Calculated properties

Task: estimate the HSE06 result for Ba1 Mn1 O3 (R3m) (+1.5% (0001) biaxial strain).
Answer: theoretical Eg 3.2 eV